Computed values

[PBE+D3(BJ)] ZnSiN₂ in P6̄m2: crystal density = 4.374 g/cm3, average nearest-neighbor distance = 1.814 angstrom, lattice constant a = 3.141 angstrom, c-axis length = 5.397 angstrom, ⟨d⟩ from the Zn site to its 3 NNs = 1.814 angstrom
[r2SCAN] Sc₅BN₆ in R32: crystal density = 3.541 g/cm3, average nearest-neighbor distance = 1.867 angstrom, lattice constant a = 6.026 angstrom, c-axis length = 14.30 angstrom, ⟨d⟩ from the Sc site to its 4 NNs = 2.168 angstrom
[PBE] NbSrO₃ in Cmcm, at 5 gigapascals: crystal density = 6.024 g/cm3, average nearest-neighbor distance = 2.150 angstrom, minimum Nb–neighbor distance d_min = 1.999 angstrom
[PBEsol] SnMoO₄ in Pmn2₁: crystal density = 6.546 g/cm3, average nearest-neighbor distance = 2.020 angstrom, lattice constant a = 3.194 angstrom, b lattice parameter = 9.385 angstrom, c-axis length = 4.717 angstrom, ⟨d⟩ from the Mo site to its 6 NNs = 2.022 angstrom